First-principles data

When V_Te^{0} in monoclinic Ca16Si3Sb2Te7 [Pm] is calculated with r2SCAN+rVV10, the change of the net moment by a vacancy is 0.00 μB. When monoclinic Cu27Se16 [Pm] is calculated with r²SCAN, the net moment is 0.0 μB per atom. When an isolated Ga solute atom in triclinic AlGe [P-1] is calculated with r²SCAN, the heat of solution of Ga is 0.05 eV, the heat of solution of Ga at saturation is 0.05 eV, the change of volume by one atom of Ga is 0.0 Å³ and the excess of the heat at saturation over that from the element is 0.00 eV. When Er3Si5 [P-62m] is calculated with r²SCAN, the bulk modulus is 86 GPa. We ran r²SCAN on the (001) surface of BaLaAlOsSiO3 [P4/nmm] and found that its work function is 1.8 eV. When tetragonal AgCuHgSnS4 [I-4] is calculated with r²SCAN, the energy of formation is -0.3 eV per atom. When monoclinic ordered Hf0.5Ti0.5O2(11-1) surface [P2/c] is calculated with r²SCAN, the adsorption energy of whole H2 in r2SCAN is -0.21 eV. When tetragonal NaHfTa4Bi [P4/nmm] is calculated with r2SCAN+rVV10, the energy of formation is -0.1 eV per atom. We ran r²SCAN on tetragonal ScTaGe [I4/mmm] (remark: the magnetic order is undecided) and found that its net moment is 0.0 μB per atom. When AgCu2TaTe2Se2 [Cmm2] is calculated with r²SCAN, the net moment is 0.0 μB per atom. We ran r²SCAN on monoclinic ZnAlTaO5 [Cc] and found that its energy of formation is -2.8 eV per atom. We ran r²SCAN on V_O^{0} in orthorhombic Lu2Zn4HfO4S5 [C222] and found that its change of the net moment by a vacancy is 0.00 μB.